Calculated properties

According to DFT (r2SCAN), yttrium osmium platinum silicide (Y2OsPt3Si4) (P-4m2) (+2.4% biaxial strain in (001), no Poisson relaxation) has a mean nearest-neighbour (NN) spacing of 2.606 Å, a shortest Si–neighbor distance in the first coordination shell of 2.445 Å and a longest center-to-vertex distance in the Si coordination polyhedron of 2.471 Å.
According to DFT (r2SCAN), intermetallic PdAgZnGa (F-43m) has a bulk modulus B0 of 131 GPa.